Calculated properties

formula & space group & functional & result \\
\hline
Al$_2$Pd$_3$NiZr$_2$ & P3m1, #156 & r²SCAN & EFG V$_{zz}$ (Ni) -1.60 ×10²¹ V/m²; Ni quadrupolar asymmetry parameter η$_Q$ 0.00; magnitude of the Ni quadrupole coupling constant 6.27 MHz; highest Ni NQR frequency 3.13 MHz \\
Co$_3$Ag$_5$F$_{12}$ & P$\bar{6}$2m, #189 & r2SCAN+U & EFG V$_{zz}$ (Co) -8.37 ×10²¹ V/m²; Co quadrupolar asymmetry parameter η$_Q$ 0.94; magnitude of the Co quadrupole coupling constant 85.0 MHz; highest Co NQR frequency 16.5 MHz \\